Simulation summary

MnFe3Ni2 in C2/m was studied in PBEsol+DMFT, where its largest lasting moment of a d shell in the paramagnet equals 1.521 μB, its largest instantaneous moment of a d shell equals 2.526 μB and its mass enhancement of the quasiparticles equals 2.962.
Neutral vanadium on the P site (9-fold site) in HfV6P4 in P-6m2 (supercell of 33 atoms) was studied in PBEsol+DMFT, where its largest lasting moment of a d shell in the paramagnet equals 0.401 μB and its largest instantaneous moment of a d shell equals 1.892 μB.
Within PBEsol+DMFT, the (110) surface plane of RhPt4Al5 in P4/m (d_slab = 4.8 Å) is found to have a largest lasting moment of a d shell in the paramagnet of 0.049 μB, a largest instantaneous moment of a d shell of 1.090 μB and a mass enhancement of the quasiparticles of 1.018.
The neutral O vacancy (site 2 of 3) in Mn4SnO8 in C2/m (supercell of 26 atoms) was studied in PBEsol+DMFT (remark: not the ground state), where its largest lasting moment of a d shell in the paramagnet equals 4.836 μB and its largest instantaneous moment of a d shell equals 4.852 μB.
Within PBEsol+DMFT, a neutral Gd vacancy in GdCu2O4 in I41/a (28-atom cell) is found to have a largest lasting moment of a d shell in the paramagnet of 0.151 μB and a largest instantaneous moment of a d shell of 0.840 μB.
Within PBEsol+DMFT, Ti substituting for Fe in K2TlFeO4 in I-4 (1 out of 4) (remark: not the ground state) is found to have a largest lasting moment of a d shell in the paramagnet of 4.637 μB and a largest instantaneous moment of a d shell of 4.673 μB.
The (001) surface of CrCu8 in I4/mmm (3.6 Å film) was studied in PBEsol+DMFT, where its largest lasting moment of a d shell in the paramagnet equals 4.561 μB and its largest instantaneous moment of a d shell equals 4.611 μB.
W substituting for Al (site 2 of 2) in D022 VAl3 in I4/mmm (16.7% W) was studied in PBEsol+DMFT, where its largest lasting moment of a d shell in the paramagnet equals 0.292 μB and its largest instantaneous moment of a d shell equals 1.864 μB.
Within PBEsol+DMFT, the (110) surface of Pt4NiAg in P4/mmm (3.9 Å film) is found to have a largest lasting moment of a d shell in the paramagnet of 0.479 μB, a largest instantaneous moment of a d shell of 1.071 μB and a mass enhancement of the quasiparticles of 1.273.
Ni2ZnSn3Pb in Cm was studied in PBEsol+DMFT, where its largest lasting moment of a d shell in the paramagnet equals 0.048 μB, its largest instantaneous moment of a d shell equals 0.948 μB and its mass enhancement of the quasiparticles equals 1.110.
Heusler NbCo2Al in Fm-3m was studied in PBEsol+DMFT, where its largest lasting moment of a d shell in the paramagnet equals 0.548 μB and its largest instantaneous moment of a d shell equals 1.707 μB.
Within PBEsol+DMFT, Sr2MoO4 in Fmmm is found to have a largest lasting moment of a d shell in the paramagnet of 0.869 μB, a largest instantaneous moment of a d shell of 1.854 μB and a mass enhancement of the quasiparticles of 2.048.